Simulation summary

Compound & Space group & Method & Formation energy from the elements [eV/atom] \\
\hline
sodium iridate (Na2IrO3) & C2/m, #12 & BEEF-vdW & -1.23 \\